{"compound": "ScAu", "space_group": "Pm-3m", "system": "(110) surface, 19.0 Å film", "method": "LDA", "workfunction [eV]": 3.90}
{"compound": "Be2Hf", "space_group": "Cmmm", "method": "HSE", "computed energy gap [eV]": 0.00}
{"compound": "Fe2Bi5O12", "space_group": "P-1", "method": "HSE", "remark": "not the ground state; doubtful: the run may have ended in a false, metastable or unconverged electronic or spin state", "DOS near EF (about ±0.4 eV) [states/eV per atom]": 0.184, "spin polarisation in the vicinity of the Fermi level [%]": 60.96, "maximum atom-resolved spin moment [Bohr magnetons]": 1.870}
{"compound": "HgI2", "system": "neutral I-site vacancy (site 1 of 3) in a sheet, 24-atom cell", "method": "HSE", "computed maximum gap around the Fermi energy [eV]": 2.637, "computed energy gap between occupied and unoccupied states [eV]": 0.000}
{"compound": "Cd3Hg2SeTe4", "space_group": "Imm2", "system": "(100) surface plane, 9.1 Å film", "method": "HSE", "ionization potential (IP) [eV]": 5.62}
{"compound": "Ba2AgGa3", "space_group": "Fmmm", "system": "K atom occupying a Ba lattice site (next to 2 Ag and 10 Ga), 1 in 8", "method": "r²SCAN", "a-axis lattice constant [angstrom]": 9.053, "b-axis length [angstrom]": 9.866, "lattice parameter c [angstrom]": 15.67, "mean distance between the dopant and its 12 nearest neighbours [angstrom]": 3.590, "relative change in volume per atom [%]": -0.263}
{"compound": "MgZrRh", "space_group": "Pnma", "system": "(010) surface plane, 9.4 Å film", "method": "HSE", "computed energy gap [eV]": 0.00}
{"compound": "GaNbO4", "space_group": "P2/c", "system": "(010) surface, 16.7 Å film", "method": "HSE", "computed minimum direct energy gap [eV]": 4.511}